orthorhombic In₂Ga₃N₅ (Imm2) by PBEsol => formation energy from the elements -0.30 eV atom⁻¹
trigonal Al₃Ru₂ (P-3m1) by HSE06 => formation energy from the elements -0.57 eV atom⁻¹
tetragonal WSe₄ (P4/mcc) by PBEsol => formation energy from the elements -0.20 eV atom⁻¹
tetragonal Hf₂TiRh (P4/mmm) by r2SCAN => formation energy from the elements -0.47 eV atom⁻¹
tetragonal La₂BiSb (P4/mmm) by r²SCAN+rVV10 => formation energy from the elements -1.41 eV atom⁻¹
monoclinic Sr₂LaTaO₆ (C2/m) by PBEsol => formation energy from the elements -3.15 eV atom⁻¹
triclinic Al₇P₄Sb₂As (P1) by AM05 (remark: doubtful: it includes the strain energy of another functional's geometry) => formation energy from the elements -0.35 eV atom⁻¹
tetragonal Cu₂ZnTiS₄ (I-42m) by N12 => formation energy from the elements -0.68 eV atom⁻¹
orthorhombic Ag₂SnS₂Te (Cmc2₁) by SevenNet-0+D3(BJ) (machine-learned potential) => formation energy from the elements -0.19 eV atom⁻¹
orthorhombic WAlS₄ (Cmmm) by MACE-MPA-0 (machine-learned potential) => formation energy from the elements -0.56 eV atom⁻¹
orthorhombic TeSeO₄ (Pmc2₁) by SevenNet-0+D3(BJ) (machine-learned potential) (remark: doubtful: it relaxed to a cell whose proportions differ from the given one's by over 8%) => formation energy from the elements -0.93 eV atom⁻¹
trigonal Cd₃HgSTe₃ (P3m1) by PET-MAD-S 1.6+D3(BJ) (machine-learned potential) => formation energy from the elements -0.49 eV atom⁻¹
orthorhombic V₂W₃C₅ (Amm2) by AM05 (remark: doubtful: it includes the strain energy of another functional's geometry) => formation energy from the elements -0.16 eV atom⁻¹
MgScIrPt (F-43m) by revTPSS (remark: doubtful: it includes the strain energy of another functional's geometry) => formation energy from the elements -0.81 eV atom⁻¹
orthorhombic ScPtZn (Cmcm) by SevenNet-l3i5 (machine-learned potential) => formation energy from the elements -0.95 eV atom⁻¹
rhombohedral Na₂HfTeO₆ (R-3) by MS1 => formation energy from the elements -2.20 eV atom⁻¹